First-principles data

1. Bi2TeSe2 (Cm): r2SCAN+rVV10 (remark: doubtful: it includes the strain energy of another functional's geometry) mixing enthalpy with respect to R3m Bi2Te3 and R3m Bi2Se3 -3.281 meV/atom